DFT results

compound	space group	case	functional	remark	result
Ru	Fm-3m	(110) surface, 8.0 Å film	DFT (PBEsol)	-	E_surf 3.3 J/m2
Ga₃BP₃Sb	#25	-	PBEsol+D3(BJ)	-	electronic density of states near the Fermi level (within about 0.4 eV) 0.080 states/eV per atom
tantalum(V) oxide(110) surface	#65	d_slab = 3.7 Å	DFT (PBE)	-	E_surf 0.5 J/m2
YRe2SiC	Cmcm	-	rev-vdW-DF2	-	volume 15 Å³ per atom
Ga2SeS	P63mc	sheet, 2 layers	PBE+D3	-	calculated minimum direct band gap 1.837 eV
SnGe2N4	I-42d	-	r2SCAN meta-GGA	-	polycrystalline transverse sound velocity 3.626 km s⁻¹; Debye temperature (elastic) 520.0 K
cadmium orthosilicate(010) surface	#55	d_slab = 9.7 Å	MACE-MPA-0 (machine-learned potential)	-	E_surf 1.1 J/m2
anatase-type zirconium oxide(110) surface	-	d_slab = 4.3 Å	DFT (PBE)	-	mean distance to the closest neighbouring atom 1.977 Å; vertical distance between the film's topmost and bottommost nuclei 2.943 Å; shortest interatomic distance 1.938 Å
Al₅Cu	-	(001) film, approximately 13 Å thick, {111} in cubic notation, with platinum replacing the outermost aluminum	DFT-LDA	-	mean distance to the closest neighbouring atom 2.545 Å; thickness excluding van der Waals radii 10.80 Å; nearest-neighbour separation between a substitutional atom and the host film 2.475 Å
SnSb	I-4m2	(100) surface, 15.1 Å film	optB88-vdW	-	electronic density of states near the Fermi level (within about 0.2 eV) 0.528 states/eV per atom
Sr2CuO4	I4/mmm	(001) surface, 6.0 Å film	DFT (PBE)	doubtful: it includes the strain energy of another functional's geometry	E_surf 0.4 J/m2
argentous oxide	#134	point defect Pt_Ag, -0.8% biaxial strain in the (001) plane, 1/16 doping	mBJ	-	maximum local spin moment 0.510 μ_B